First-principles data

With r2SCAN, we obtain for the carbon-aluminum pair (C(i)–Al(Si)) in 4H-SiC (4H polytype, charge +3, Cs symmetry, atom: the defect's Al, with 5 C and 2 Si as neighbours) (remark: further local modes may be missing) a largest eigenvalue of the on-site force-constant matrix (all other atoms held fixed) of 33.2 eV/Å², an on-site force constant along the intermediate principal axis (all other atoms fixed) of 20.6 eV/Å² and a lowest eigenvalue of the single-atom Hessian (all other atoms frozen) of 10.7 eV/Å².